Calculated properties

compound	system	theory	remark	result
bare W(110)	reaction C9H13O3Si* + H2 → SiPh(OMe)3 + H* at a full inhibitor layer of trimethoxy(phenyl)silane (bound by SiPh(OMe)3 → SiC9H13O3* + ½ H2; 1.3 per nm²), 1.48 nm² cell, gas at 10 Pa	transition-state theory on optB88-vdW//r2SCAN+rVV10	r2SCAN+rVV10 missed its lab check on layers' densities and losses; some of the layer's molecules broke further as it was packed; the loss may only thin the layer	log₁₀ of the net reaction rate per surface site (s⁻¹) at 150 °C, side reactions ignored -17.5; log₁₀ of the net reaction rate per surface site (s⁻¹) at 250 °C, side reactions ignored -10.1; log₁₀ of the net reaction rate per surface site (s⁻¹) at 350 °C, side reactions ignored -6.5; log₁₀ of the net reaction rate per surface site (s⁻¹) at 450 °C, side reactions ignored -4.0
bare TiN(100)	reaction RuCpEt(CO)2 → Ru(C5H5)Et(CO)* + CO* (RuCpEt(CO)2 = dicarbonyl(cyclopentadienyl)(ethyl)ruthenium) at a full inhibitor layer of acetylacetone (enol) (bound by Hacac → C5H7O2* + ½ H2; 3.4 per nm²), 1.78 nm² cell, gas at 10 Pa	transition-state theory on r2SCAN+rVV10	not checked against measurements; from a constrained structure, not a true saddle; its electronic state is in doubt; the final products' energy is unknown; with estimated vibrations	log₁₀ of the net reaction rate per surface site (s⁻¹) at 150 °C, side reactions ignored -43.5; log₁₀ of the net reaction rate per surface site (s⁻¹) at 250 °C, side reactions ignored -35.6; log₁₀ of the net reaction rate per surface site (s⁻¹) at 350 °C, side reactions ignored -30.2
clean Ru(0001) surface	reaction HfCp2Me2 → C12H15Hf* + H* (by C-H scission; HfCp2Me2 = bis(cyclopentadienyl)dimethylhafnium) at a full inhibitor layer of bis(dimethylamino)dimethylsilane (bound by SiMe2(NMe2)2 → SiC6H17N2* + ½ H2; 1.9 per nm²), 1.57 nm² cell, gas at 10 Pa	transition-state theory on optB88-vdW//r2SCAN+rVV10	not checked against measurements; an unconfirmed saddle; assumes that the H is carried off; the inhibitors move aside, over an unknown barrier; with estimated vibrations	log₁₀ of the net reaction rate per surface site (s⁻¹) at 150 °C, side reactions ignored -14.0; log₁₀ of the net reaction rate per surface site (s⁻¹) at 250 °C, side reactions ignored -12.0; log₁₀ of the net reaction rate per surface site (s⁻¹) at 350 °C, side reactions ignored -10.6
bare Si0.5Ge0.5(100), with buckled dimers (p(2×2))	reaction Si3H8 → SiH2(SiH3)* + SiH3*, 1.22 nm² cell, gas at 10 Pa	transition-state theory on rev-vdW-DF2//r2SCAN+rVV10	this method missed its lab check on sticking probabilities; a higher saddle may lie on the way; a lower path may exist; an unconfirmed saddle; one random arrangement of the alloy; with estimated vibrations	log₁₀ of the net reaction rate per surface site (s⁻¹) at 150 °C, side reactions ignored 2.9; log₁₀ of the net reaction rate per surface site (s⁻¹) at 250 °C, side reactions ignored 2.1; log₁₀ of the net reaction rate per surface site (s⁻¹) at 350 °C, side reactions ignored 1.5; log₁₀ of the net reaction rate per surface site (s⁻¹) at 450 °C, side reactions ignored 0.3